Simulation summary

compound & space group & system & method & result \\
\hline
Al$_3$Au$_2$RhHf$_3$ & No. 189 & (10$\bar{1}$0)-oriented surface, 5.8 Å film & r²SCAN & density of states within about 0.2 eV of the Fermi level 0.736 states/eV per atom \\
Ru$_5$V$_7$ & No. 65 & (010)-oriented surface, 18.9 Å film & HISS & density of states within about 0.2 eV of the Fermi level 0.638 states/eV per atom \\
TaTe$_5$ & No. 63 & nanosheet, 1 layer & r²SCAN+D3(BJ) & density of states within about 0.2 eV of the Fermi level 0.396 states/eV per atom \\
AuIr$_2$La$_3$Mg$_3$ & No. 189 & (10$\bar{1}$0)-oriented surface, 19.6 Å film & HSE & density of states within about 0.2 eV of the Fermi level 0.519 states/eV per atom \\
TiTa & P4/nmm & (001) surface, 19.3 Å film & r²SCAN & density of states within about 0.2 eV of the Fermi level 1.587 states/eV per atom \\
Mo$_2$Nb & No. 164 & - & OFR2 & density of states within about 0.2 eV of the Fermi level 0.580 states/eV per atom \\
MgHfSb & P4/nmm & (001) surface, 22.0 Å film & GGA-PBEsol & density of states within about 0.2 eV of the Fermi level 0.301 states/eV per atom \\
InZn$_2$Sc$_3$ & No. 123 & (101)-oriented surface, 9.5 Å film & LDA (VWN) & density of states within about 0.2 eV of the Fermi level 1.120 states/eV per atom \\
ScZr3Ru4 & R-3m & - & HSE & density of states within about 0.2 eV of the Fermi level 0.212 states/eV per atom \\
Sn$_2$ZnTm & No. 129 & - & HSE & density of states within about 0.2 eV of the Fermi level 0.422 states/eV per atom; spin polarisation near the Fermi level -11.61 %; largest spin moment on one atom 1.136 μB \\
TiHf$_5$N$_5$ & No. 12 & (100)-oriented surface, 9.4 Å film & HSE & density of states within about 0.2 eV of the Fermi level 0.349 states/eV per atom \\
Al$_5$Ag$_2$Ni & No. 160 & - & r²SCAN & density of states within about 0.2 eV of the Fermi level 0.409 states/eV per atom \\
NbTa$_6$ & No. 148 & - & HSE12s & density of states within about 0.2 eV of the Fermi level 1.215 states/eV per atom \\
YScSe2 & P-3m1 & - & MS-PBEl & density of states within about 0.2 eV of the Fermi level 0.624 states/eV per atom; mean Fermi velocity 3.889 10⁵ m/s \\
Cr2B & I4/mcm & (101) surface, 6.5 Å film & r²SCAN & density of states within about 0.2 eV of the Fermi level 0.863 states/eV per atom \\
ordered Hf$_{0.5}$Zr$_{0.5}$Se$_{0.5}$Te$_{1.5}$ & No. 8 & nanosheet, 1 layer & SCAN+rVV10 & density of states within about 0.2 eV of the Fermi level 0.159 states/eV per atom \\